Simulation summary

Q: What does r2SCAN+U give for Ca₂MnO₄ (space group I4₁/acd)?
A: The magnetic moment is 0.00 μ_B/atom.

Q: What does HSE06+D3 give for chalcopyrite GaAs₀.₅P₀.₅?
A: The magnetic moment is 0.00 μ_B/atom.

Task: estimate the DFT (r2SCAN) result for Sc₄C₅ (space group Pbam).
Answer: magnetic moment 0.00 μ_B/atom

Task: estimate the DFT (r2SCAN) result for Ca₂Ni₃Si₂ (space group Pmma).
Answer: magnetic moment 0.00 μ_B/atom